First-principles data

crystal, space group, case, method, remark, result
amorphous SiO₂ with a surface OH density of 4.1 nm⁻², -, "etch step (*O)SiF3 + HF(g) + iPrOH(g) → *OH + CH3(CH(CH3)(OH))(g) + SiF4(g) (HF breaking the last Si-O back bond, with iPrOH as the proton's relay; once the site has reacted with 2 HF), reaction site: Si, initial bonds to F: 1.56, 1.57 and 1.57 Å, to O: 1.60 Å, bond broken: 1.60 Å, cell area: 1.45 nm²", r2SCAN+rVV10, "one patch of a glass that a learned potential made; one site of one small amorphous model; the surface is metastable, as it has a lower form", equilibrium length of the product's new O-H bond 0.98 Å
2H-aluminium nitride, -, "Si–Ge defect pair (Si_Al–Ge_Al), charge +1, spin 1/2, about Cs symmetry, nucleus: Al with 4 N at 1.88 to 1.90 Å, 3.16 Å from the atom with the most spin, mean of 2 alike", DD-PBE0 on HSE06 geometries, this charge is never the stable one; the isotropic part lacks core polarization, isotropic hyperfine parameter a for ²⁷Al 12.5 MHz; ²⁷Al dipolar hyperfine coupling b (A∥ = a_iso + 2b) 0.75 MHz
"m-HfO₂(1̄11) bearing 2.3 nm⁻² terminal and 2.3 nm⁻² bridging OH, then with F substituted for OH at 4.6 nm⁻²", -, "recoil ejection of HfF from the surface, HfF (bridging ligands included) given a 19.54 eV kick normal to and out of the surface, 5 Hf-O, 1 Hf-F and 1 F-Hf bonds to the surface, Hf lying 1.19 Å below the top atom, 1.31 nm² lateral cell, 0 K, one MD run, desorbing fragment = kicked atoms with retained ligands, minus any that broke loose", r2SCAN molecular dynamics, "may be off, as the trajectory didn't conserve energy well", kinetic energy associated with the fragment's normal velocity at 147.75 fs 1.04 eV; kinetic energy associated with the fragment's normal velocity at 201.37 fs 0.84 eV; kinetic energy associated with the fragment's normal velocity at 270 fs 0.41 eV
Mo, Im-3m, "randomly placed V atoms on Mo sites, 6.0 per 100 lattice sites", DFT-PBEsol, -, ρ_calc 10.3 g/cc; volumetric strain with respect to the ideal crystal with an equal number of sites (error bar of at least 0.5 percentage points) -1.0 %
the aqueous cleavage of the Si-O bond of Si(OH)2F-OSi(OH)3 (a cluster model of SiO2) by F⁻, -, "4 further explicit waters, etchant at 1 mol/L, associative path", ωB97M-V/C-PCM//B3LYP-D4, this method missed its lab check, "relative Gibbs energy of the pre-reactive complex (25 °C, separated reactants as zero) -20.6 kJ mol⁻¹; ΔG of TS1 for Si-F bond formation at 25 °C with respect to the separate reactants 8.1 kJ mol⁻¹; Gibbs energy of the addition intermediate at 25 °C measured from the isolated reactants -19.1 kJ mol⁻¹; relative free energy of TS2 at 25 °C (Si-O cleavage, separated reactants taken as zero) 39.7 kJ mol⁻¹; relative free energy of the product complex (PC) at 25 °C, with the sum of the isolated reactants set to zero -7.5 kJ mol⁻¹"
a single Mn adatom on Rh(100), -, -, r2SCAN+rVV10, this method missed its lab check on barriers, hopping barrier along the easiest diffusion direction 0.641 eV
hydroxylated α-Al₂O₃(0001) with a bridging OH density of 15.3 nm⁻², -, "band of the bend of OH bonded to two Al and Zn (the 2nd highest in wavenumber of 3 such; one mode per cell) at the reacting site after the step O-SiMe3* + ZnEt2 → O-ZnEt* + SiMe3Et (earlier: SiMe3(NMe2) binds at O-H and loses NMe2 as HNMe2), computational cell 1.4 nm² in area", DFT-PBEsol, "not checked against measurements; another conformer than in r2SCAN+rVV10; the product may have lower forms; rough, from few k-points", "absolute IR intensity A per cell (E ∥ surface, both directions summed) 43 km/mol"
pristine (010) facet of Pnma NiSi (smallest lattice constant b), -, "C atom (bonded to 2 H and 2 C) of intact adsorbed CpH, θ = 0.89 nm⁻²", r2SCAN on r2SCAN+rVV10 geometries, "the thin slab distorts; the surface is metastable, as it has a lower form", "ground-state Bader charge of C 0.02 e; final-state partial charge on C from Bader analysis, including the charge of the core hole -1.05 e; increase in the adsorbate's Bader electron population with the core hole (an overestimate of the charge transfer) 0.50"
amorphous Ga-Zn-O with Ga:Zn = 1:5, -, "O atom (bonded to 4 Zn; 3.28 Å from the defect) at interstitial H (charge -1; as a hydroxyl; nearest metals Zn at 2.5 Å, Zn at 2.5 Å, Zn at 2.6 Å, Zn at 2.6 Å and Zn at 2.9 Å)", HSE06 on r2SCAN geometries, "such values missed their lab check; a learned potential made the glass; it may ionize in a larger cell; metals trap two of the electrons, and in HSE06 such forms are almost never as stable as charge +1; includes a lasting rearrangement of the glass", ¹⁷O quadrupole coupling C_Q (eQV_zz/h) 1.54 MHz
amorphous indium gallium zinc oxide with an atomic ratio of In:Ga:Zn = 2:3:1, -, "O atom (bonded to 4 In; 2.59 Å from the defect) at an O vacancy holding one H (charge +1; as H on metal; the missing O was bonded to 3 In and 1 Ga; nearest metals In at 2.3 Å, In at 2.4 Å, Ga at 2.4 Å, In at 2.5 Å and Ga at 2.8 Å)", LAK on r2SCAN geometries, "such values missed their lab check; a learned potential made the glass; the sign means little, as η is near 1", ¹⁷O quadrupole coupling C_Q (eQV_zz/h) -2.40 MHz
fluorinated (1̄11)-oriented slab of monoclinic ZrO₂ with 18.0 × 10¹⁴ fluorine atoms per cm², -, "reaction Zr(PEt3)2* + 4 F* → Zr vacancy + ZrF4(PEt3)2(g) at a top Zr atom (originally bonded to 6 F; already out on the surface, 6.4 Å from its lattice site), rebuilt surface, 1.33 nm² simulation cell", rev-vdW-DF2//r2SCAN+rVV10, "not checked against measurements; crowded by its periodic images; the surface has many rebuilt forms, and lower ones may exist; the surface is metastable, as it has a lower form", E_des(etch product) 3.50 eV
3C-carborundum, -, "vanadium-for-Si substitution, spin-polarized, total moment 1 μB at charge state 0 and 2 μB at charge state -1", DFT-HSE06, -, configuration coordinate displacement ΔQ for the 0/-1 transition 0.61 amu^½ Å; ΔR_max between charge states 0 and -1 0.06 Å
monoclinic zirconium(IV) oxide, -, "Ge–C defect pair (Ge_Zr–C_O), charge -1, spin 1/2, on the O site with 4 Zr at a mean 2.21 Å, about C1 symmetry, nucleus: Zr with 6 O at 2.07 to 2.29 Å and 1 C at 2.50 Å, 2.5 Å from the atom with the most spin", DD-PBE0 on HSE06 geometries, this charge is never the stable one; the isotropic part is numerically unsure by about 3 MHz; the isotropic part lacks core polarization, ⁹¹Zr Fermi contact term A_iso -8.97 MHz
amorphous indium gallium zinc oxide with an atomic ratio of In:Ga:Zn = 2:1:3, -, "Ga atom (bonded to 4 O; to 5 O without the defect; 2.28 Å from the defect) at an O vacancy (charge +2; the missing O was bonded to 1 In, 1 Ga and 2 Zn; nearest metals Zn at 2.2 Å, Ga at 2.3 Å, Zn at 2.4 Å, In at 2.6 Å and Zn at 3.4 Å)", DFT-r2SCAN, "not checked against measurements; a learned potential made the glass; without the cell's charged background, about 0.2 eV higher per unit of positive charge; with the core hole its sign may differ", "initial-state ΔBE(Ga 1s) vs. the Ga mean in the defect-free film 0.30 eV; ΔEB(Ga 1s, initial state) with respect to the same site in the defect-free cell 0.41 eV"
uncovered (111) face of platinum, -, "W atom (in Cl3W; bonded to 3 Cl, and to 3 Pt of the surface) of the adsorbed product of the step WCl4* → WCl3* + Cl* (earlier: WCl5 dissociates at its bond to Cl), θ = 0.94 nm⁻²", r2SCAN+rVV10, the program warned about the relaxation's electronic state; the product may have lower forms, length of the W–Cl bond 2.27 Å; W–Pt bond length to the surface 2.55 Å; height relative to the topmost heavy atom of the surface before adsorption 2.1 Å
glassy Ga₂O₃, -, "quenched structure 5, no defects", HSE06 ΔSCF on r2SCAN geometries, such values missed their lab check; a learned potential made the glass, Δ(ΔBE) vs. crystalline β-Ga₂O₃ (mean O 1s BE minus mean Ga 2p BE) -0.07 eV
zinc-blende gallium monoarsenide, -, "N in an interstitial position (Nᵢ), charge 0, C2v symmetry, local vibrational mode: the 3rd highest of 3, mostly of atoms other than the defect's N", PBEsol at r2SCAN's lattice, may lie within the host's longitudinal optical band, harmonic wavenumber for a supercell of 64 lattice sites with single-k-point sampling 283 1/cm
gas-phase protolysis Pt(CH3)2(cod) + (CH3)3CNH2 → Pt((CH3)3CNH)(CH3)(cod) + CH4, -, "cod: 1,5-cyclooctadiene", transition-state theory with Eckart tunneling on ωB97M-V//ωB97X-D3(BJ), this method missed its lab check on rates, "log10 k at 100 °C (high-pressure limit, k in cm³ molecule⁻¹ s⁻¹) -38.1; log10 k at 200 °C (high-pressure limit, k in cm³ molecule⁻¹ s⁻¹) -33.8; log10 k at 300 °C (high-pressure limit, k in cm³ molecule⁻¹ s⁻¹) -30.7; log10 k at 400 °C (high-pressure limit, k in cm³ molecule⁻¹ s⁻¹) -28.5"
excess sulfur atom in a-Ru₅₀Ta₅₀, -, "in one cell, at the most stable site, with nearby atoms Ru 2.33, Ru 2.39, Ta 2.44, Ta 2.46, Ta 2.48, Ru 2.50, Ta 2.76, Ru 2.82 Å away", DFT-r2SCAN, a learned potential made the glass, Bader charge on S -1.12 e; approximate V̄_S per atom 12.1 Å3; maximum host-atom displacement d_max (found for tantalum) 1.03 Å
amorphous In-Zn oxide (In:Zn = 1:3), -, "In atom (bonded to 6 O; to 5 O without the defect; 3.48 Å from the defect) at an O vacancy (charge +2; the missing O was bonded to 3 In and 1 Zn; nearest metals In at 2.0 Å, Zn at 2.3 Å, In at 2.4 Å, In at 2.7 Å and In at 3.5 Å)", LAK on r2SCAN geometries, "such values missed their lab check, which had only other elements; a learned potential made the glass; includes a lasting rearrangement of the glass", ¹¹⁵In quadrupolar coupling constant C_Q -232 MHz
added Pt atom in a-Al₂O₃, -, "q = +2, ensemble mean over amorphous models, lowest-energy site in each", DFT-r2SCAN, this method missed its lab check; a learned potential made the glass, dNN of Pt 2.02 Å
Sc(cyclo[CCHCHCHCH]) adsorbed on Al/Sc-terminated Al3Sc(111) precovered with 6.9 Sc per nm², -, slab area 1.16 × 10⁻¹⁴ cm² per cell, r2SCAN+rVV10//rev-vdW-DF2, the same calculation in rev-vdW-DF2 missed its lab check on clean surfaces; may include the slab's own magnetism, "energy of formation from Sc(s), CH₄(g) and H₂(g) 3.61 eV; ΔE_ads relative to the clean surface (positive = weaker adsorption) -1.10 eV"
interstitial H near the interface of Al2O3 on In-terminated InP(001), -, "0.7 Å into the amorphous Al2O3 from interface 2, the lower cation-terminated (001) face of InP against Al2O3, bonded to 1 O at charge +1, bonded to 1 In at charge -1", DFT-HSE06, "one site in one model; a metastable level; the H stays a proton, with its electrons on the stack's own atoms; this method missed its lab check", "0/-1 CTL relative to the InP VBM 1.08 eV; conduction band minimum of InP minus the (0/-1) charge transition level 0.24 eV; 0/-1 trap level above the valence band edge of amorphous Al₂O₃ 2.42 eV; Ec − E(0/-1), amorphous Al₂O₃ 3.02 eV"
amorphous indium gallium zinc oxide with an atomic ratio of In:Ga:Zn = 1:3:6, -, "O vacancy holding one H (charge 0; as H on metal; the missing O was bonded to 4 Zn; nearest metals Zn at 1.8 Å, Zn at 2.2 Å, Zn at 2.8 Å, Zn at 2.9 Å and In at 3.4 Å)", DFT-r2SCAN, not checked against measurements; a learned potential made the glass; it may ionize in a larger cell; this form is never the stable one in HSE06, "standard deviation of the full EPR spectrum due to In, Ga and H hyperfine splittings 670.9 mT; overall ESR hyperfine broadening from In, Ga and H nuclei (standard deviation σ, single dominant nucleus excluded) 8.4 mT; participation ratio P of the spin distribution (~150-atom cell, whole cell = 1) 0.035"